Computed values

H-covered Si(001)-2×1, strained by +3.0% in its plane, reaction H* + H* → H2(g) (recombinative desorption) at the two atoms of one dimer (Si-H and Si-H), 2.51 nm² cell; HSE06-D3(BJ)//r2SCAN+rVV10 with a CCSD(T) cluster correction (remark: not checked against measurements); reaction energy to the separated products 2.10 eV; energy change of reaction up to the adsorbed products 2.06 eV; energy needed to release the adsorbed product into the gas phase 0.04 eV
gas-phase reaction Al(N(CH3)2)2(EtCp) → Al(N(CH3)2)(EtCp) + N(CH3)2; r2SCAN+rVV10//PBE0-D3(BJ) (remark: not checked against measurements); reaction enthalpy at 298 K 325.2 kJ mol⁻¹
the reaction AlI3* → AlI2* + I* on Al/Co-terminated CoAl(110); rev-vdW-DF2 (remark: it probably has a faster way to split); stretched Al-I bond length in the TS geometry (bond breaking) 3.51 Å; absolute value of the transition-state imaginary frequency, frozen slab 18 cm⁻¹; net Bader charge of the adsorbate at the transition state 0.02 e; ZPVE correction to the forward barrier height -0.01 eV
wurtzite Al0.67Sc0.33N doped with 8.33% Y on the cation sites, (0001) thin film, 0% epitaxial strain, one Al28Sc16Y4N48 SQS supercell, lowest unconstrained path found for ferroelectric switching of 48 f.u.; r2SCAN+rVV10 (remark: not checked against measurements); energy barrier to polarisation reversal, ΔEb 67.6 meV per formula unit
interstitially incorporated Rh in amorphous Si3N4, charge state +1, EF at midgap, averaged over the lowest-energy site of each cell; HSE06 on r2SCAN geometries (remark: not checked against measurements; a learned potential made the glass; the guest binds to a flaw of the glass in some cells); dissolution energy with respect to a free Rh atom -2.99 eV
amorphous InGaZnO4 quenched at 3 K/ps, In atom (bonded to 6 O at 2.10 to 2.26 Å), defect-free quenched configuration #7; DFT-r2SCAN (remark: such values missed their lab check, which had only other elements; a learned potential made the glass); ¹¹⁵In NQCC (C_Q) 188 MHz; η (EFG) 0.19
the 180° domain wall on (11-20) in wurtzite Al0.833Lu0.167N, the armchair inversion boundary, one random arrangement of 240 sites; r2SCAN on r2SCAN+rVV10 geometries (remark: not checked against measurements); domain wall energy per unit area 255 mJ/m²
Si22C22O33H66 model of organosilicate glass (SiCOH) with a methyl-to-silicon ratio of 1, reaction Si-O + H2O → Si-OH + H-O of one molecule with one Si-O bond, breaking one 1.65 Å bond picked so that both TS and product lie low in energy, where the target Si bonds to 3 O and 1 C and the outgoing O has 2 bonds to Si meeting at 128°; rev-vdW-DF2 on r2SCAN+rVV10 geometries (remark: not checked against measurements; the glass is a bond-switching model); initial-state energy (molecule next to the bond) referenced to the free gas and the bare glass -0.37 eV
thermal ALD of Al3Sc on Al/Sc-terminated Al3Sc(111) from ScCp2Cl, then AlI3, then H2, doses: 10 Pa for 2 s then 100 Pa for 10 s then 100 Pa for 10 s, with 5 s purges; a mean-field microkinetic model on r2SCAN+rVV10//rev-vdW-DF2 (worse than guessing on published processes) (remark: this model missed its lab check; the model has no sink for the precursor's carbon, so any that stays limits growth; no growth of Al3Sc, with solid C favoured; that may be false, as this functional puts deposition too far uphill; not yet steady); net growth per cycle (GPC) of Al at 300 °C -0.024 atoms/nm²; net growth per cycle (GPC) of Sc at 300 °C -0.0079 atoms/nm²
regular Al-Sn bond near the interface of amorphous Al2O3 on SnO(001), 0.7 Å into the SnO from interface 1, total charge 0, reaction: Al-Sn + H2O → Al-OH + H-Sn; r2SCAN+rVV10 (remark: one path at one site in one model; an end point may not be fully relaxed; not checked against measurements); ETS − E(site⁰) − E(H2O, gas) 1.44 eV; EFS relative to neutral site + H2O(g) -0.07 eV
aqueous conversion of [Hf(H3SiO4)(OH)3(H2O)2] (distorted octahedral, singlet, ligand bound by 1 O, protonated at O ×3) to [Hf(H3SiO4)(OH)3(H2O)] (trigonal bipyramidal, singlet, ligand bound by 1 O, protonated at O ×3), balanced by liquid water; ligand, in any protonation state: silicate; LC-ωPBE-D3(BJ)/SMD//B3LYP-D4 with no outer waters (remark: not checked against measurements); Gibbs energy change under standard-state conditions at 25 °C 7.3 kJ mol⁻¹
amorphous InGaZnO_x (In/Ga/Zn molar ratio 3/1/1), Zn atom (bonded to 4 O; to 5 O without the defect; 2.34 Å from the defect) at an O vacancy holding two H (charge +2; as one H on metal and a hydroxyl; the missing O was bonded to 3 In; nearest metals In at 1.8 Å, In at 2.5 Å, In at 2.7 Å, Zn at 3.3 Å and In at 3.5 Å); LAK on r2SCAN geometries (remark: such values missed their lab check; a learned potential made the glass); C_Q (e²qQ/h) of ⁶⁷Zn 31.9 MHz
neutral Cl loss channel in DEA to gaseous InCl(NH3) leaving In(NH3)⁻ as a loosely bound complex; PBE0-D3(BJ)//ωB97X-D3(BJ) (remark: not checked against measurements); thermochemical threshold at 0 K 4.28 eV
AlN (wurtzite), Ca content 16.7% and V content 8.33% of cation sites, single-domain, fully relaxed Al36Ca8V4N48 supercell, one special quasi-random structure; r2SCAN+rVV10 (remark: not checked against measurements); piezoelectric constant e33 1.47 C/m²; piezoelectric constant e31 -0.47 C/m²; piezoelectric constant e15 -0.38 C/m²; e31,f -1.10 C/m²
hydroxylated m-ZrO2(-111), bridging OH coverage 4.5 nm⁻², reaction O-H* + Hf(NMe2)4 → O-Hf(NMe2)3* + HNMe2 (Hf(NMe2)4 = tetrakis(dimethylamido)hafnium) at a full inhibitor layer of butanethiol (bound by BuSH + OH* → C4H9S* + H2O; 3.0 per nm²), cell footprint 1.33 nm², gas pressure set to 10 Pa; transition-state theory on HSE06-D3(BJ)//r2SCAN+rVV10 (remark: not checked against measurements; with estimated vibrations); log10 of the first-order rate constant for reaction of the adsorbed species, in s⁻¹, at 250 °C -5.7
a single Rh adatom on Rh(111) with Co in a quarter of its top layer; transition-state theory on RPBE with PBEsol's prefactor (remark: not checked against measurements; the added element's arrangement is assumed); hopping rate per path in the easiest direction at 25 °C 450000 s⁻¹; hopping rate per path in the easiest direction at 100 °C 9.9e+06 s⁻¹; hopping rate per path in the easiest direction at 250 °C 3.4e+08 s⁻¹; hopping rate per path in the easiest direction at 400 °C 2.4e+09 s⁻¹
the reaction WBr5* + SiH3* → WBr4* + SiH3Br* on Si-terminated tetragonal WSi2(112); r2SCAN+rVV10//rev-vdW-DF2 (remark: the same calculation in rev-vdW-DF2 missed its lab check; further bonds break past the saddle; the top lies below the separated reactants or products); Ea relative to separately adsorbed reactants 0.09 eV
gas-phase reaction SiH2Cl2 + N2H4 → SiHCl2NHNH2 + H2; transition-state theory with Eckart tunneling on CCSD(T)//ωB97X-D3(BJ) (remark: the same calculation in ωB97M-V missed its lab check on rates); log₁₀ of the rate coefficient in cm³ molecule⁻¹ s⁻¹ at 100 °C in the high-pressure limit -32.9; log₁₀ of the rate coefficient in cm³ molecule⁻¹ s⁻¹ at 200 °C in the high-pressure limit -29.1; log₁₀ of the rate coefficient in cm³ molecule⁻¹ s⁻¹ at 300 °C in the high-pressure limit -26.5; log₁₀ of the rate coefficient in cm³ molecule⁻¹ s⁻¹ at 400 °C in the high-pressure limit -24.6
scission of SiHCl3* into SiHCl2* and Cl* on the (011) face of IrSi terminated by Si (axes b < a < c); optB88-vdW//rev-vdW-DF2 (remark: not checked against measurements); reaction energy E_rxn, non-interacting separate adsorbates -1.59 eV
rearranged, otherwise clean β-Ga2O3(010) slab with HBr adsorbed at an areal density of 0.7 nm⁻², surface unit cell of 1.37 nm²; r2SCAN+rVV10; Q_Bader (mean, before modification) of surface Ga that ends up bonded to 1 added Br 1.93 e; mean net atomic charge (Bader) after modification, surface Ga with 1 added Br neighbours 1.86 e; mean Ga–O back-bond length before modification, for back bonds that stay intact, surface Ga bonded to 1 of the added Br 1.877 Å; final mean length of surviving Ga–O back bonds at surface Ga coordinated by 1 added Br 1.988 Å
gas-phase dissociative ionization e⁻ + Ti(SiMe3)Cl3 → Ti(SiMe3)Cl2 + Cl⁺ + 2 e⁻; B2GP-PLYP-D3(BJ)//ωB97X-D3(BJ) (remark: not checked against measurements); thermochemical threshold at 0 K 17.53 eV
Br⁺ fragment ion production via e⁻ + SbClBr → SbCl + Br⁺ + 2e⁻ in the gas phase; PBE0-D3(BJ)//ωB97X-D3(BJ) (remark: not checked against measurements); thermochemical threshold at 0 K 14.50 eV
copper dialuminide (I4/mcm), vacancy-mediated migration of Zn, substituting for Al, as a complex with a vacant Al site; PBEsol on r2SCAN geometries (remark: the same calculation in r2SCAN missed its lab check); extrinsic diffusion activation energy (fixed vacancy concentration) 0.54 eV
gaseous GaMe2(NHMe), name: dimethyl(methylamido)gallium; PBE0-D3(BJ)//ωB97X-D3(BJ) (remark: not checked against measurements; the ion is at best metastable); EA_adiab -0.25 eV; vertical detachment energy of the anion 0.52 eV